{"formula": "Cs2SnAs2O6", "sg": "P-3m1", "case": "at 300 K", "xc": "r²SCAN", "third- to second-order force ratio F3/F2 in percent at classical thermal displacements": 17, "percent of heat-carrying phonon scattering due to four-phonon processes": 12, "100 × κC/(κP + κC)": 8}
{"formula": "La2ThS5", "sg": "No. 62", "case": "temp. 600 K", "xc": "r²SCAN", "third- to second-order force ratio F3/F2 in percent at classical thermal displacements": 22, "percent of heat-carrying phonon scattering due to four-phonon processes": 7, "100 × κC/(κP + κC)": 23}
{"formula": "MgCdTe2", "sg": "Cm", "case": "at 300 K", "xc": "r2SCAN+rVV10", "third- to second-order force ratio F3/F2 in percent at classical thermal displacements": 23, "percent of heat-carrying phonon scattering due to four-phonon processes": 22, "100 × κC/(κP + κC)": 1}
{"formula": "Ta2FePtSn2", "sg": "No. 122", "case": "temp. 300 K", "xc": "r²SCAN", "third- to second-order force ratio F3/F2 in percent at classical thermal displacements": 12, "percent of heat-carrying phonon scattering due to four-phonon processes": 2, "100 × κC/(κP + κC)": 2}
{"formula": "Y2O3", "sg": "No. 167", "case": "temp. 300 K", "xc": "r²SCAN", "third- to second-order force ratio F3/F2 in percent at classical thermal displacements": 15, "percent of heat-carrying phonon scattering due to four-phonon processes": 3, "100 × κC/(κP + κC)": 2}
{"formula": "Ba5SrTe6", "sg": "No. 12", "case": "temp. 300 K", "xc": "r2SCAN+rVV10", "third- to second-order force ratio F3/F2 in percent at classical thermal displacements": 21, "percent of heat-carrying phonon scattering due to four-phonon processes": 15}
{"formula": "LaZnSbO", "sg": "No. 129", "case": "temp. 300 K", "xc": "r²SCAN", "third- to second-order force ratio F3/F2 in percent at classical thermal displacements": 19, "percent of heat-carrying phonon scattering due to four-phonon processes": 13, "100 × κC/(κP + κC)": 3}
{"formula": "KPd2O3", "sg": "R-3m", "case": "at 300 K", "xc": "r²SCAN", "third- to second-order force ratio F3/F2 in percent at classical thermal displacements": 16, "percent of heat-carrying phonon scattering due to four-phonon processes": 10, "100 × κC/(κP + κC)": 2}
{"formula": "BaBe(PO4)F", "sg": "No. 9", "case": "temp. 600 K", "xc": "r²SCAN", "third- to second-order force ratio F3/F2 in percent at classical thermal displacements": 20, "percent of heat-carrying phonon scattering due to four-phonon processes": 18, "100 × κC/(κP + κC)": 35}
{"formula": "TmNiBi", "sg": "No. 216", "case": "temp. 600 K", "xc": "r²SCAN", "third- to second-order force ratio F3/F2 in percent at classical thermal displacements": 21, "percent of heat-carrying phonon scattering due to four-phonon processes": 12, "100 × κC/(κP + κC)": 2}
{"formula": "ZnTiN2", "sg": "No. 33", "case": "temp. 300 K", "xc": "r²SCAN", "third- to second-order force ratio F3/F2 in percent at classical thermal displacements": 16, "percent of heat-carrying phonon scattering due to four-phonon processes": 4, "100 × κC/(κP + κC)": 1}
{"formula": "Mg3CoO4", "sg": "No. 65", "case": "temp. 600 K", "xc": "r2SCAN+U", "third- to second-order force ratio F3/F2 in percent at classical thermal displacements": 19, "percent of heat-carrying phonon scattering due to four-phonon processes": 14, "100 × κC/(κP + κC)": 7}
{"formula": "B4C", "sg": "No. 8", "case": "temp. 300 K", "xc": "r²SCAN", "third- to second-order force ratio F3/F2 in percent at classical thermal displacements": 12, "percent of heat-carrying phonon scattering due to four-phonon processes": 1, "100 × κC/(κP + κC)": 0.00}
{"formula": "cubic MgO2", "case": "temp. 600 K", "xc": "r²SCAN", "third- to second-order force ratio F3/F2 in percent at classical thermal displacements": 27, "percent of heat-carrying phonon scattering due to four-phonon processes": 15, "100 × κC/(κP + κC)": 6}
{"formula": "Ba3Cu2O5", "sg": "No. 71", "case": "temp. 300 K", "xc": "r²SCAN", "third- to second-order force ratio F3/F2 in percent at classical thermal displacements": 18, "percent of heat-carrying phonon scattering due to four-phonon processes": 5, "100 × κC/(κP + κC)": 6}
{"formula": "BaSr2Bi2", "sg": "P-3m1", "case": "at 300 K", "xc": "r2SCAN+rVV10", "third- to second-order force ratio F3/F2 in percent at classical thermal displacements": 21, "percent of heat-carrying phonon scattering due to four-phonon processes": 7, "100 × κC/(κP + κC)": 4}
{"formula": "marokite (CaMn2O4)", "case": "temp. 300 K", "xc": "r2SCAN+U", "third- to second-order force ratio F3/F2 in percent at classical thermal displacements": 15, "percent of heat-carrying phonon scattering due to four-phonon processes": 11, "100 × κC/(κP + κC)": 9}
{"formula": "gamma′-GaSe", "case": "temp. 300 K", "xc": "r2SCAN+rVV10", "third- to second-order force ratio F3/F2 in percent at classical thermal displacements": 17, "percent of heat-carrying phonon scattering due to four-phonon processes": 9, "100 × κC/(κP + κC)": 0.00}
{"formula": "Ba2FeO4", "sg": "No. 14", "case": "temp. 300 K", "xc": "r2SCAN+U", "third- to second-order force ratio F3/F2 in percent at classical thermal displacements": 18, "percent of heat-carrying phonon scattering due to four-phonon processes": 19, "100 × κC/(κP + κC)": 30}
{"formula": "Ba2SrSeO6", "sg": "Fm-3m", "case": "at 300 K", "xc": "r²SCAN", "third- to second-order force ratio F3/F2 in percent at classical thermal displacements": 12, "percent of heat-carrying phonon scattering due to four-phonon processes": 25, "100 × κC/(κP + κC)": 7}
{"formula": "BaMg2Bi2", "sg": "No. 164", "case": "temp. 300 K", "xc": "r2SCAN+rVV10", "third- to second-order force ratio F3/F2 in percent at classical thermal displacements": 21, "percent of heat-carrying phonon scattering due to four-phonon processes": 20, "100 × κC/(κP + κC)": 1}
{"formula": "Ba3SrS4", "sg": "Cmmm", "case": "at 600 K", "xc": "r2SCAN+rVV10", "third- to second-order force ratio F3/F2 in percent at classical thermal displacements": 27, "percent of heat-carrying phonon scattering due to four-phonon processes": 12, "100 × κC/(κP + κC)": 6}
{"formula": "In2Si2O7", "sg": "No. 12", "case": "temp. 600 K", "xc": "r²SCAN", "third- to second-order force ratio F3/F2 in percent at classical thermal displacements": 19, "percent of heat-carrying phonon scattering due to four-phonon processes": 17, "100 × κC/(κP + κC)": 11}
{"formula": "BaMgAsF", "sg": "P4/nmm", "case": "at 300 K", "xc": "r²SCAN", "third- to second-order force ratio F3/F2 in percent at classical thermal displacements": 19, "percent of heat-carrying phonon scattering due to four-phonon processes": 7, "100 × κC/(κP + κC)": 2}